First-principles data

Within HISS, orthorhombic Ga2 O5 Pb1 (space group Cmcm) is found to have a HISS-predicted energy gap of 2.95 eV and a theoretical Eg^dir − Eg (HISS) of 0.27 eV.
orthorhombic Al1 As1 S1 Zn1 (space group Pmm2) was studied in HISS, where its HISS-predicted energy gap equals 1.94 eV and its theoretical Eg^dir − Eg (HISS) equals 0.12 eV.
rhombohedral Al2 C1 N2 Ti5 (space group R-3m) was studied in HISS, where its HISS-predicted energy gap equals 0.00 eV.
rhombohedral Al1 P1 Se1 Zn1 (space group R3m) was studied in HISS, where its HISS-predicted energy gap equals 3.24 eV and its theoretical Eg^dir − Eg (HISS) equals 0.35 eV.